Simulation summary

a collision-limit estimate on r2SCAN-D4//PBE0-D3(BJ) with Lindemann falloff gives the gas-phase reaction cyclo[CH2CH2CHCHCHCHCHCH] → cyclo[CH2CHCHCHCHCHCHCH] + H (remark: not checked against measurements) a common logarithm of an upper bound to k in s⁻¹ at 300 °C, N₂ bath gas at 100 Pa of -2.6. a collision-limit estimate on CCSD(T)//PBE0-D3(BJ) with Lindemann falloff gives the gas-phase reaction CuI → Cu + I (remark: not checked against measurements; the program warned about an electronic state) a common logarithm of an upper bound to k in s⁻¹ at 300 °C, N₂ bath gas at 100 Pa of -17.8. a collision-limit estimate on r2SCAN-D4//PBE0-D3(BJ) with Lindemann falloff predicts that the gas-phase reaction WH2Cp2 → WH2Cp + Cp (remark: not checked against measurements; a ground state's spin is unsure; the products need a change of spin) has a common logarithm of an upper bound to k in s⁻¹ at 300 °C, N₂ bath gas at 100 Pa of -23.0.